## MgZr5Zn3 [P6_3/mcm]
r²SCAN results
magnesium electric field gradient (Vzz): 0.01 ×10²¹ V/m²
zinc electric field gradient (Vzz): 1.51 ×10²¹ V/m²
asymmetry parameter of the electric field gradient at Zn: 0.00
magnitude of e²qQ/h at the Zn site: 4.46 MHz
Zn NQR frequency ν_NQR (highest line): 1.34 MHz

## LiAsTe2 [Cc]
r2SCAN+rVV10 results
formation energy per atom: -0.42 eV/atom

## HgNb2Te4 [P3m1]
HSE06 results
calculated bandgap: 0.00 eV

## BiFeSe [P2_1/c]
HSE06 results
calculated bandgap: 0.00 eV

## Pb2CdPtO6 [Cmmm]
r²SCAN results
avg. Bader vol. (Pb): 14.8 Å3
avg. Bader vol. (Cd): 15.0 Å3
avg. Bader vol. (Pt): 19.0 Å3
avg. Bader vol. (O): 12.7 Å3

## YSc2ZrO [P4/mmm]
r²SCAN results
net magnetic moment μ: 0.21 μ_B/atom

## Rh6SiB3 [P2_1/m]
r²SCAN results
unscreened Drude plasma energy: 2.69 eV
lowest bare plasma energy over all polarisations: 2.04 eV
lowest plasmon energy ħω_pl: 21.56 eV
localized surface plasmon resonance quality factor −ε1/ε2 at 633 nm: 0.16
total solar absorptance of an opaque surface: 43 %
visible light transmittance of a 10 nm film: 33 %

## LaTa2N4 [Cmcm]
r²SCAN results
σ_abs/V for a small spherical nanoparticle in water at λ = 400–700 nm: 8.9 μm²/μm³
σ_abs/V for a small spherical nanoparticle in water at λ = 700–1350 nm: 7.6 μm²/μm³